Calculated properties

RbAgSiBr6 [P312, No. 149] by LDA → mean electron mass 0.64 electron masses
GaAl4BAs6 [P3m1, No. 156] by r²SCAN+D3(BJ) → calculated band gap 0.5 eV
Ta3CoPd2Ge3 [Amm2, No. 38] by MACE-MPA-0 (machine-learned potential) → lowest optical phonon at the zone centre (negative if imaginary) 59.06 cm⁻¹
CoCuIn [I4mm, No. 107] by HISS (remark: without LO-TO splitting) → top optical phonon 203 cm⁻¹
Cs2NaTiCl6 [Fm-3m, No. 225], at 1.5 GPa by r2SCAN → spin polarisation near the Fermi level 100 %, largest spin moment on one atom 0.874 μB
Co2Pd3Ni3 [Pmmm, No. 47] by vdW-DF-cx → net moment 0.8 μB per atom
Co2Cu3Al4 [Pmmm, No. 47] by PBEsol → net moment 0.3 μB per atom
MnFeRhGe [F-43m, No. 216], -2.4% biaxial strain in the (111) plane by HISS → calculated band gap 0.0 eV
CrB2 [R-3m] by RPA@r²SCAN → energy of formation -0.4 eV per atom [observed: CrB2 (C32, hexagonal, P6/mmm): formation enthalpy -31 kcal/mol]
Nb2Cu [I4/mcm, No. 140], on the lattice of Nb2Pt by r2SCAN → reflectance at 589 nm 55.95 %, refractive index at 589 nm 3.040, extinction coefficient at 589 nm 3.359, refractive index at 193 nm 1.118, extinction coefficient at 193 nm 1.821
InSbCl6 [C2/m] by PBEsol → calculated band gap 1.4 eV
SbGaO2S [P4mm, No. 99] by PBEsol → volume 15 Å³ per atom
Na6O2ClBr [Cmmm, No. 65] by r2SCAN → energy of formation -1.6 eV per atom
Co4NiPt4Cu [Cm, No. 8], at 6 GPa by HSE06 → net moment 1.0 μB per atom
Rb2Ag2HfSe4 [C222, No. 21] by HSE06 → mean electron mass 0.33 electron masses
MgScRhPt [F-43m] by r2SCAN → density of states within about 0.4 eV of the Fermi level 0.485 states/eV per atom